Simulation summary

| Compound | Space group | System | Theory | Remark | Result |
|---|---|---|---|---|---|
| triclinic AsCl4Hg6P3 | P1 | - | HSE06+D3 | - | mean distance from P to its 3 nearest neighbours 2.367 Å |
| D03-ordered triiron aluminide | - | Ga-on-Fe substitution (next to 8 Fe), 16.7% Ga-doped | MS-PBEl | doubtful: the cells may differ in a second way, such as a distortion that only some of them made, so their differences needn't come from the stated change | density of states within about 0.4 eV of the Fermi level 0.632 states/eV per atom; spin polarisation near the Fermi level -39.52 %; net spin moment of the cell 11.36 μB; largest spin moment on one atom 2.648 μB |
| KFeCr2O8 | C2/m | neutral Cr interstitial, 36-atom cell, from the pure elements | PBEsol | not the ground state | formation energy -0.87 eV |
| TiNbC | R3m | neutral Ti vacancy (site 2 of 2), 24-atom cell | r2SCAN | - | density of states within about 0.4 eV of the Fermi level 0.587 states/eV per atom |